tetragonal Sr2CoScPO3 (P4/nmm) | r2SCAN meta-GGA | calculated band gap 0.00 eV
rhombohedral MgSO3 (R-3) | HSE06 hybrid DFT | calculated band gap 6.44 eV
rhombohedral Hf2Zr5N8 (hafnium zirconium nitride) (R-3m) | r2SCAN meta-GGA | calculated band gap 0.00 eV
monoclinic Sr2ZnGe (strontium zinc germanide) (P2_1/m) | HSE06 hybrid DFT | calculated band gap 0.14 eV
orthorhombic LiAlTe2 (lithium aluminum telluride) (Pna2_1) | HSE06+D3 | calculated band gap 3.05 eV
LiGaO2 (I41/amd) | DD-RSH-CAM with spin-orbit coupling | calculated band gap 6.80 eV [experiment: LiGaO2 (orthorhombic, Pna21): band gap 5.6 eV]
trigonal KAgGeF6 (P312) | HSE06 hybrid DFT | calculated band gap 5.01 eV
cubic Hf3ZrN4 (hafnium zirconium nitride) (Pm-3m) | r2SCAN meta-GGA | calculated band gap 0.00 eV
cubic NaMg26Se26I (F-43m) | HSEsol | calculated band gap 3.13 eV
Be19SiS19 (P3) | r2SCAN meta-GGA | calculated band gap 0.77 eV
monoclinic HgV2O6 (mercury vanadium oxide) (C2/m) | r2SCAN+U | calculated band gap 2.57 eV
monoclinic Al24SnGe4TcO48 (C2/m) | HSE06 hybrid DFT | calculated band gap 3.03 eV
rhombohedral BN (R3m) | HSE06 hybrid DFT | calculated band gap 7.01 eV [experiment: BN (hexagonal, P63/mmc): band gap 5.8 eV (298 K)]
La5IrS4 (I4/m) | r2SCAN meta-GGA | calculated band gap 0.00 eV
tetragonal Ta2O5 (tantalum oxide) (I4/mmm) | an optimally tuned hybrid with spin-orbit coupling | calculated band gap 3.27 eV [experiment: Ta2O5 (phase not stated): band gap 4.0 eV (approximate)]
trigonal NaLi5Au3Sn3 intermetallic (P3m1) | r2SCAN+rVV10 | calculated band gap 0.00 eV
Sb(TeO3)Cl (Pnma) | HSE06 hybrid DFT | calculated band gap 4.48 eV
tetragonal CsRh14Te2 (cesium rhodium telluride) (P4/mmm) | r2SCAN+rVV10 | calculated band gap 0.00 eV
monoclinic Sr3PtHfSnO9 (P2_1/c) | r2SCAN meta-GGA | calculated band gap 1.82 eV
orthorhombic Ba4Sr2Mg2MnHfMo2O18 (Immm) | r2SCAN+U | calculated band gap 1.75 eV
orthorhombic BaGeC (Cmcm) | r2SCAN meta-GGA | calculated band gap 0.00 eV
tetragonal Sr3ZrO5 (strontium zirconium oxide) (P4/mbm) | HSE06 hybrid DFT | calculated band gap 5.11 eV
triclinic Gd16VSi7O40 (P1) | r2SCAN meta-GGA | calculated band gap 0.94 eV
hexagonal MgHfS2 (magnesium hafnium sulfide) (P6_3/mmc) | r2SCAN meta-GGA | calculated band gap 0.25 eV